Cs2NaAsBr2Cl4 [I4/mmm] by DFT-LDA → calculated minimum direct energy gap 2.906 eV
BaIn2PbO6 [#148] by MACE-MPA-0 (machine-learned potential) → ΔHf -1.78 eV/atom
Mg2NiO3 [Immm], -1.5% uniaxial strain along [100] by DFT-LDA → average volume per atom 8.9 Å³/atom
HfGeO4 [Cmmm], +2% biaxial strain in the (001) plane by mBJ → calculated energy gap 3.39 eV